{"compound": "tetragonal Nb5Te4", "space_group": "#87", "method": "HSE06", "remark": "doubtful: it includes the strain energy of another functional's geometry", "E_form [eV per atom]": -0.5}
{"compound": "V2RhC", "space_group": "R3m", "system": "(11-20) surface, 7.1 Å film", "method": "BEEF-vdW", "vacuum work function [eV]": 4.2}
{"compound": "γ-Mg2O4Si", "system": "Sn(Mg) center, substitution level 1/16", "method": "LDA", "theoretical maximum gap around the Fermi energy [eV]": 2.304, "theoretical energy separation between the highest filled and lowest empty states [eV]": 2.116, "observed": "undoped Mg2O4Si (forsterite, Pnma): band gap 8.7 eV (300 K, normal-incidence specular reflectance)"}
{"compound": "tetragonal Co2CsS2(101) surface", "space_group": "#139", "system": "d_slab = 10.7 Å", "method": "r²SCAN", "average nearest-neighbor distance ⟨d_NN⟩ [angstrom]": 2.493, "film thickness measured between the outermost atomic centers [angstrom]": 10.09, "shortest interatomic distance [angstrom]": 2.188}
{"compound": "cubic GaMn2Zn(110) surface", "space_group": "#225", "system": "d_slab = 6.2 Å", "method": "r²SCAN", "surface energy per unit area [J/m2]": 1.3}
{"compound": "tetragonal C2Hf7N5", "space_group": "#139", "system": "Ti(Hf) center (site 3 of 4), Ti doping level: 7.14%", "method": "r²SCAN", "remark": "doubtful", "DOS near E_F (about ±0.4 eV) [states/eV per atom]": 0.244}
{"compound": "BiSbAs2", "space_group": "R3m", "method": "r²SCAN+D3(BJ)", "DOS near E_F (about ±0.4 eV) [states/eV per atom]": 0.160}
{"compound": "triclinic CaO12Pb4Ru2Sr", "space_group": "#2", "method": "mBEEF", "remark": "doubtful: it includes the strain energy of another functional's geometry", "E_form [eV per atom]": -1.6}
{"compound": "Au2Zn4Zr3", "system": "film, in (001) orientation,, ~14 Å slab cut parallel to {10-11} of the hexagonal parent structure, with Hg occupying the outermost Zn sites", "method": "HSE12s", "DOS near E_F (about ±0.2 eV) [states/eV per atom]": 0.504}
{"compound": "monoclinic BrCl3Nb", "space_group": "#12", "method": "MACE-MPA-0+D3(BJ) (machine-learned potential)", "bulk elastic modulus [GPa]": 13}
{"compound": "monoclinic Ag3Au2Mg2", "space_group": "#12", "method": "LDA", "DOS near E_F (about ±0.2 eV) [states/eV per atom]": 0.260}
{"compound": "trigonal CoO6PbRu", "space_group": "#149", "system": "H(i)⁰ center, 27 atoms per supercell", "method": "GGA-PBEsol", "DOS near E_F (about ±0.4 eV) [states/eV per atom]": 0.511, "spin polarization around the Fermi energy [%]": 7.09, "total spin moment per cell [μB]": 3.729, "largest on-site spin moment [μB]": 0.637}